First-principles data

Task: estimate the DFT-r2SCAN result for the (001) facet of Ba5Ru2O9(O2) in C2/c (a half layer of O termination above Ba and O).
Answer: filled surface-state position with respect to the VB maximum 0.14 eV and tensile surface stress τ averaged over in-plane directions 1.6 N/m

Q: What does DFT-r2SCAN give for the (100) surface of Gd2HfO5 in Cmcm (ending in Gd2HfO5 over Gd2HfO5)?
A: The filled surface-state position with respect to the VB maximum is 0.21 eV, the lowest empty surface level below the bottom of the conduction band is 0.29 eV and the tensile surface stress τ averaged over in-plane directions is 1.3 N/m.

Task: estimate the r²SCAN+U result for the (10-1) surface of Mg5NiO6 in C2/m (ending in Mg5NiO6 over Mg5NiO6).
Answer: filled surface-state position with respect to the VB maximum 0.23 eV, lowest empty surface level below the bottom of the conduction band 0.80 eV and tensile surface stress τ averaged over in-plane directions 3.5 N/m

Task: estimate the DFT-r2SCAN result for the (001) surface of Gd2Mo3O12 in P-421m (ending in O over Mo).
Answer: filled surface-state position with respect to the VB maximum 0.41 eV and tensile surface stress τ averaged over in-plane directions 1.6 N/m

Q: What does DFT-r2SCAN give for the (101) facet of AgRh(SO4)2 in C2/m (O termination above 3 O)?
A: The filled surface-state position with respect to the VB maximum is 0.19 eV, the lowest empty surface level below the bottom of the conduction band is 0.78 eV and the tensile surface stress τ averaged over in-plane directions is 0.9 N/m.

Q: What does DFT-r2SCAN give for the (-113) facet of K4SnO4 in P-1 (O termination above K)?
A: The filled surface-state position with respect to the VB maximum is 1.89 eV, the lowest empty surface level below the bottom of the conduction band is 0.80 eV and the tensile surface stress τ averaged over in-plane directions is 0.2 N/m.

Q: What does r²SCAN+U give for the (010) facet of SrLaMnTaO6 in Pc (O termination above O and SrO)?
A: The filled surface-state position with respect to the VB maximum is 0.11 eV and the tensile surface stress τ averaged over in-plane directions is 0.8 N/m.

Task: estimate the r²SCAN+U result for the (011) facet of Rb2VO(P2O7) in P212121 (O (out of 3 O) termination above 2 O (out of 3 O) and RbO).
Answer: filled surface-state position with respect to the VB maximum 1.40 eV and tensile surface stress τ averaged over in-plane directions 0.2 N/m

Q: What does DFT-r2SCAN give for the (010) facet of ordered Mg0.75Zn0.25O in Cm (Mg3ZnO4 termination above Mg3ZnO4)?
A: The filled surface-state position with respect to the VB maximum is 0.12 eV and the tensile surface stress τ averaged over in-plane directions is -0.3 N/m.

Task: estimate the DFT-r2SCAN result for the (201) facet of CaFe2O4-type MgAl2O4 (Al termination above O).
Answer: filled surface-state position with respect to the VB maximum 0.98 eV, lowest empty surface level below the bottom of the conduction band 1.06 eV and tensile surface stress τ averaged over in-plane directions 3.8 N/m

Q: What does DFT-r2SCAN give for the (001) facet of natisite-type Na2TiGeO5 (a half layer of Na termination above O)?
A: The filled surface-state position with respect to the VB maximum is 0.14 eV and the tensile surface stress τ averaged over in-plane directions is -0.1 N/m.

Q: What does r²SCAN+U give for the (011) facet of NiAu2F8 in P21/c (F termination above F, Au, F and F)?
A: The filled surface-state position with respect to the VB maximum is 1.05 eV and the tensile surface stress τ averaged over in-plane directions is 0.1 N/m.